Computed values

According to r²SCAN, an In atom (bonded to 4 O and 1 H; to 6 O without the defect; 2.26 Å from the defect) at an O vacancy holding two H (charge +2; as one H on metal and a hydroxyl; the missing O was bonded to 2 In and 2 Ga; nearest metals Ga at 1.9 Å, Ga at 2.4 Å, In at 2.5 Å, In at 3.0 Å and In at 3.4 Å) in amorphous mixed oxide of indium, gallium and zinc in the atomic proportions 2:3:1 (remark: such values missed their lab check, which had only other elements; a learned potential made the glass) has a QCC C_Q for In-115 of -133 MHz and a quadrupolar asymmetry parameter ηQ of 0.47.

At the LAK on r2SCAN geometries level, an In atom (bonded to 5 O; to 6 O without the defect; 3.42 Å from the defect) at an O vacancy (charge +2; the missing O was bonded to 3 In; nearest metals In at 2.2 Å, In at 2.3 Å, In at 2.4 Å, In at 3.1 Å and In at 3.2 Å) in glassy In2O3 (remark: such values missed their lab check, which had only other elements; a learned potential made the glass) shows a QCC C_Q for In-115 of 276 MHz.

According to LAK on r2SCAN geometries, an In atom (bonded to 5 O at 2.03 to 2.35 Å) in amorphous In-Ga-Zn oxide (In:Ga:Zn = 3:1:1) (defect-free, quenched sample 8) (remark: such values missed their lab check, which had only other elements; a learned potential made the glass) has a QCC C_Q for In-115 of 288 MHz.

At the LAK on r2SCAN geometries level, an In atom (bonded to 6 O; 3.98 Å from the defect) at an O vacancy holding one H (charge -1; as H on metal; the missing O was bonded to 1 In and 3 Zn; nearest metals In at 1.6 Å, Zn at 2.0 Å, Zn at 2.0 Å, Zn at 2.2 Å and Zn at 3.1 Å) in amorphous mixed oxide of indium, gallium and zinc in the atomic proportions 2:1:3 (remark: such values missed their lab check, which had only other elements; a learned potential made the glass; it may ionize in a larger cell; metals trap two of the electrons, and in HSE06 such forms are almost never as stable as charge +1) shows a QCC C_Q for In-115 of 140 MHz.

At the LAK on r2SCAN geometries level, an In atom (bonded to 6 O; 3.81 Å from the defect) at interstitial H (charge +1; as a hydroxyl; nearest metals In at 2.4 Å, In at 2.6 Å, In at 2.7 Å, In at 2.8 Å and In at 3.1 Å) in amorphous mixed oxide of indium, gallium and zinc in the atomic proportions 10:1:1 (remark: such values missed their lab check, which had only other elements; a learned potential made the glass; the sign means little, as η is near 1) shows a QCC C_Q for In-115 of 210 MHz.

At the LAK on r2SCAN geometries level, an In atom (bonded to 7 O; 3.30 Å from the defect) at interstitial H (charge -1; as H on metal; nearest metals In at 1.7 Å, In at 2.0 Å, In at 3.0 Å, In at 3.3 Å and In at 3.4 Å) in amorphous In-Ga mixed oxide with a molar In-to-Ga ratio of 3:1 (remark: such values missed their lab check, which had only other elements; a learned potential made the glass; usually not the lowest form at this charge) shows a QCC C_Q for In-115 of -172 MHz.

At the r2SCAN with semicore states level, an In atom (bonded to 5 O at 2.07 to 2.20 Å) in amorphous In-Zn mixed oxide with a molar In-to-Zn ratio of 5:1 (defect-free, quenched sample 4) (remark: such values missed their lab check, which had only other elements; a learned potential made the glass) shows a QCC C_Q for In-115 of -138 MHz.

According to HSE06 on r2SCAN geometries, an In atom (bonded to 5 O; 2.92 Å from the defect) at an O vacancy holding two H (charge 0; as two H on metals; the missing O was bonded to 3 In and 1 Ga; nearest metals In at 2.1 Å, Ga at 2.2 Å, In at 2.4 Å, In at 2.4 Å and Ga at 3.7 Å) in amorphous mixed oxide of indium, gallium and zinc in the atomic proportions 3:2:1 (remark: such values missed their lab check, which had only other elements; a learned potential made the glass; the sign means little, as η is near 1) has a QCC C_Q for In-115 of 198 MHz.

According to r²SCAN, an In atom (bonded to 6 O and 1 H; to 6 O without the defect; 2.06 Å from the defect) at an O vacancy with one H 2.7 Å away (charge -1; as H on metal; the missing O was bonded to 3 In and 1 Zn; the metals nearest to the vacant site are In at 1.5 Å, In at 2.1 Å, Zn at 2.2 Å, In at 2.4 Å and In at 3.7 Å) in amorphous In-Zn mixed oxide with a molar In-to-Zn ratio of 2:1 (remark: such values missed their lab check, which had only other elements; a learned potential made the glass; it may ionize in a larger cell; metals trap two of the electrons, and in HSE06 such forms are almost never as stable as charge +1) has a QCC C_Q for In-115 of -168 MHz and a quadrupolar asymmetry parameter ηQ of 0.73.

At the r²SCAN level, an In atom (with a share of the trapped electrons; neighbours O at 2.17, 2.17, 2.18 and 2.48 Å; nearest metal Zn at 2.59 Å; 2.36 Å from the defect) at an O vacancy holding one H (charge -1; as H on metal; the missing O was bonded to 2 In and 2 Zn; nearest metals Zn at 2.0 Å, In at 2.0 Å, Zn at 2.2 Å, In at 2.4 Å and Zn at 3.1 Å) in amorphous In-Ga-Zn oxide (In:Ga:Zn = 5:1:6) (remark: such values missed their lab check, which had only other elements; a learned potential made the glass; it may ionize in a larger cell; metals trap two of the electrons, and in HSE06 such forms are almost never as stable as charge +1) shows a QCC C_Q for In-115 of -269 MHz and a quadrupolar asymmetry parameter ηQ of 0.32.

At the LAK on r2SCAN geometries level, an In atom (with a share of the trapped electrons; neighbours O at 2.05, 2.19, 2.28 and 2.47 Å; nearest metal In at 2.89 Å; 5.79 Å from the defect) at interstitial H (charge -1; as a hydroxyl; nearest metals In at 2.6 Å, In at 2.7 Å, In at 2.8 Å, Zn at 3.2 Å and In at 3.2 Å) in amorphous mixed oxide of indium, gallium and zinc in the atomic proportions 4:1:1 (remark: such values missed their lab check, which had only other elements; a learned potential made the glass; it may ionize in a larger cell; metals trap two of the electrons, and in HSE06 such forms are almost never as stable as charge +1; the sign means little, as η is near 1) shows a QCC C_Q for In-115 of -315 MHz and a quadrupolar asymmetry parameter ηQ of 0.90.

According to r²SCAN, an In atom (bonded to 6 O; 2.30 Å from the defect) at an O vacancy (charge +2; the missing O was bonded to 4 In; nearest metals In at 2.3 Å, In at 2.4 Å, In at 2.5 Å, In at 2.8 Å and In at 3.0 Å) in amorphous In-Ga mixed oxide with a molar In-to-Ga ratio of 2:1 (remark: such values missed their lab check, which had only other elements; a learned potential made the glass) has a QCC C_Q for In-115 of 245 MHz and a quadrupolar asymmetry parameter ηQ of 0.52.

According to r2SCAN with semicore states, an In atom (bonded to 5 O at 2.05 to 2.44 Å) in amorphous mixed oxide of indium, gallium and zinc in the atomic proportions 1:4:1 (defect-free, quenched sample 7) (remark: such values missed their lab check, which had only other elements; a learned potential made the glass) has a QCC C_Q for In-115 of -310 MHz.

At the LAK on r2SCAN geometries level, an In atom (with a share of the trapped electrons; neighbours O at 2.09, 2.11 and 2.14 Å; nearest metal In at 2.76 Å; 1.99 Å from the defect) at an O vacancy with one H 3.4 Å away (charge -1; as H on metal; the missing O was bonded to 3 In and 1 Ga; the metals nearest to the vacant site are In at 1.5 Å, In at 2.0 Å, Ga at 2.2 Å, In at 3.3 Å and Ga at 3.6 Å) in amorphous In-Ga mixed oxide with a molar In-to-Ga ratio of 1:1 (remark: such values missed their lab check, which had only other elements; a learned potential made the glass; metals trap two of the electrons, and in HSE06 such forms are almost never as stable as charge +1; the sign means little, as η is near 1) shows a QCC C_Q for In-115 of -137 MHz and a quadrupolar asymmetry parameter ηQ of 0.93.

According to HSE06 on r2SCAN geometries, an In atom (bonded to 5 O; to 6 O without the defect; 2.30 Å from the defect) at an O vacancy (charge +2; the missing O was bonded to 1 In and 2 Ga; nearest metals Ga at 2.2 Å, In at 2.3 Å, Ga at 2.7 Å, Ga at 2.9 Å and Ga at 3.3 Å) in amorphous In-Ga mixed oxide with a molar In-to-Ga ratio of 1:5 (remark: such values missed their lab check, which had only other elements; a learned potential made the glass) has a QCC C_Q for In-115 of 217 MHz.

According to r²SCAN, an In atom (bonded to 6 O; 2.87 Å from the defect) at interstitial H (charge +1; as a hydroxyl; nearest metals Zn at 2.3 Å, In at 2.5 Å, In at 2.6 Å, In at 2.8 Å and In at 2.9 Å) in amorphous In-Zn mixed oxide with a molar In-to-Zn ratio of 1:2 (remark: such values missed their lab check, which had only other elements; a learned potential made the glass) has a QCC C_Q for In-115 of 213 MHz and a quadrupolar asymmetry parameter ηQ of 0.61.

At the r²SCAN level, an In atom (bonded to 6 O; 3.07 Å from the defect) at an O vacancy holding two H (charge +2; as one H on metal and a hydroxyl; the missing O was bonded to 3 Ga; nearest metals Ga at 1.8 Å, Ga at 2.3 Å, Ga at 2.7 Å, Ga at 3.0 Å and Ga at 3.0 Å) in amorphous In-Ga mixed oxide with a molar In-to-Ga ratio of 1:2 (remark: such values missed their lab check, which had only other elements; a learned potential made the glass) shows a QCC C_Q for In-115 of 318 MHz and a quadrupolar asymmetry parameter ηQ of 0.40.

At the r²SCAN level, an In atom (bonded to 5 O; 2.79 Å from the defect) at an O vacancy holding two H (charge +2; as one H on metal and a hydroxyl; the missing O was bonded to 1 In, 2 Ga and 1 Zn; nearest metals Ga at 1.7 Å, Zn at 2.0 Å, In at 2.2 Å, Ga at 2.9 Å and In at 3.8 Å) in amorphous In-Ga-Zn oxide (In:Ga:Zn = 2:1:1) (remark: such values missed their lab check, which had only other elements; a learned potential made the glass) shows a QCC C_Q for In-115 of -109 MHz and a quadrupolar asymmetry parameter ηQ of 0.72.

At the r²SCAN level, an In atom (bonded to 5 O; 2.60 Å from the defect) at interstitial H (charge +1; as a hydroxyl; nearest metals Zn at 2.6 Å, In at 2.6 Å, In at 2.7 Å, Zn at 2.9 Å and Ga at 3.2 Å) in melt-quenched amorphous InGaZnO4 (quench rate 270 K/ps) (remark: such values missed their lab check, which had only other elements; a learned potential made the glass; includes a lasting rearrangement of the glass; the sign means little, as η is near 1) shows a QCC C_Q for In-115 of 110 MHz and a quadrupolar asymmetry parameter ηQ of 0.97.

According to LAK on r2SCAN geometries, an In atom (bonded to 4 O; to 5 O without the defect; 2.58 Å from the defect) at an O vacancy (charge +2; the missing O was bonded to 2 In and 2 Zn; nearest metals Zn at 2.4 Å, In at 2.6 Å, Zn at 2.6 Å, In at 2.7 Å and In at 3.3 Å) in amorphous mixed oxide of indium, gallium and zinc in the atomic proportions 5:1:3 (remark: such values missed their lab check, which had only other elements; a learned potential made the glass; includes a lasting rearrangement of the glass) has a QCC C_Q for In-115 of 211 MHz.